Calculated properties

TiW2Mn [#216], (110) face, 6.5 Å thick by BLYP -> vacuum work function 3.95 eV
Ca3SiO [Imma], Sc substituting for Ca (11-fold site), 4.17% Sc by HSE06 (remark: doubtful) -> total spin moment ms of the cell 0.250 μB, maximum local spin moment 0.117 μB
Ta4Mo2RuCo [R-3m], V substituting for Mo, 1 in 8 by r2SCAN (remark: doubtful) -> unit-cell parameter a 4.469 Å, c-axis length 21.91 Å, average distance from the impurity site to the 8 nearest atoms 2.722 Å, change in cell volume per atom -0.538 %
Ti4Ru5Al [P4/mmm] by PBEsol -> second-order elastic constant C33 432.7 GPa, second-order elastic constant C44 90.83 GPa, Hill-averaged Poisson ratio 0.287
Hf3NbAg4Ge8 [#107] by PET-OMat-S (machine-learned potential) -> formation energy from the elements -0.24 eV atom⁻¹
SrRhPdP2 [I-4m2] by HSE06 -> calculated bandgap energy 0.00 eV
Zr4SnSe10 [#12], nanosheet, 1 ML by rVV10 -> E_vac − E_CBM 5.54 eV
Ta5MoCo4 [#123] by r2SCAN -> atomic volume 14.6 Å^3/atom
Ni3Cu3Al2 [#156] by revTPSS (remark: doubtful: it includes the strain energy of another functional's geometry) -> formation energy from the elements -0.03 eV atom⁻¹
ScRhAu2 [#139], (100) face, 5.8 Å thick by HSE12 (remark: doubtful) -> density of states N(E) averaged over approximately EF ± 0.2 eV 0.465 states/eV per atom
TiSnPt2Se8 [P-1], Sb substituting for Se (site 4 of 4), 1 in 16 by LDA (remark: doubtful: it includes the strain energy of another functional's geometry) -> substitution energy 1.10 eV
BaSrMgH6 [#156] by LDA -> harmonic mean of the directional hole effective masses 0.851 m₀, E_mix (ref. Ba2MgH6 and Sr2MgH6, both P-3m1) 11.97 meV/atom, 50th-percentile optical transition energy 5.425 eV
TaV2W2Si10 [#139], molybdenum-on-tungsten substitution, Mo doping level: 12.5% by rMS-RPBEl -> density of states N(E) averaged over approximately EF ± 0.4 eV 0.281 states/eV per atom
HfVO4 [Pmmm], (001) surface, 10.0 Å film by PBEsol -> vacuum work function 6.94 eV
Zr6AlN [#148] by PBEsol -> wavenumber of the lowest-lying optical phonon at the Brillouin zone centre (negative if imaginary) 80.99 cm^-1
Pt2Ag3, (110) thin film, ~9 Å slab cut parallel to {210} of the cubic parent structure, with Au occupying the outermost Ag sites by r2SCAN -> vacuum work function 5.01 eV
PbSnS2 [#160], gallium-on-tin substitution, 1 in every 7 substituted by r2SCAN+rVV10 -> substitution energy 0.49 eV
Y5SiSe5 [C2/m], (100) surface, 12.1 Å film by r2SCAN -> vacuum work function 3.33 eV
LaYO2Te [#107], (100) face, 8.0 Å thick by rVV10 (remark: doubtful: it includes the strain energy of another functional's geometry) -> specific surface energy 1.06 J/m^2
Sr2Pd4ZnSi3 [#115], bismuth-on-silicon substitution (4-fold site), 1 in every 12 substituted by PET-OMat-S (machine-learned potential) -> substitution energy 0.30 eV
Ge2SeTe [#26], nanosheet, 1 ML by HSE06 -> calculated bandgap energy 1.27 eV
SnSb2Te4 [#166], aluminum-on-antimony substitution, 1 in every 8 substituted by r2SCANh -> calculated largest energy gap near the Fermi level 0.827 eV, calculated HOMO-LUMO gap 0.827 eV
Cd4HgS4Te [Imm2], (100) surface, 8.5 Å film by r2SCAN+rVV10 -> E_vac − E_CBM 4.34 eV
ZrCu4Al8 [#71], neutral vacant copper site, 26 atoms/cell by r2SCAN -> mean outward relaxation of the nearest neighbours around the defect -0.038 Å, greatest distance moved by any host atom 0.076 Å
Pt3AgCu8 [C2/m], (001) surface, 19.2 Å film by PBEsol (remark: doubtful: the cells may differ in a second way, such as a distortion that only some of them made, so their differences needn't come from the stated change) -> vacuum work function 5.04 eV
ZrFe4Al8 [#139], neutral vacant aluminum site (14-fold site), 26 atoms per supercell, pure elements as reference by HSE06 (remark: doubtful: it includes the strain energy of another functional's geometry) -> formation energy 2.13 eV
TaNbPt4Al10 [#65] by HSE06 -> vt (polycrystal) 2.771 km s⁻¹, Debye temperature from elastic constants 371.5 K
Ru8GeSi7 [#123], neutral vacant silicon site (site 1 of 5), 32 atoms per supercell, pure elements as reference by optB88-vdW (remark: doubtful: it includes the strain energy of another functional's geometry) -> formation energy 0.84 eV
RbZnI3 [#12], (001) face, 5.8 Å thick by EV93 -> calculated Eg (direct) 3.769 eV
IrPd5 [#187], (11-20) face, 5.5 Å thick by LDA -> density of states N(E) averaged over approximately EF ± 0.2 eV 1.994 states/eV per atom
zincblende MgSe, nickel-on-magnesium substitution, 1 in every 27 substituted by DD-r2SCANH (remark: doubtful) -> calculated largest energy gap near the Fermi level 3.415 eV, calculated HOMO-LUMO gap 3.415 eV; vs lab value: undoped MgSe (zincblende, F-43m): band gap = 4.0 eV
Bi2Se3O10 [#15], cadmium-on-bismuth substitution, 1 in every 4 substituted by HSE06 -> substitution energy 2.04 eV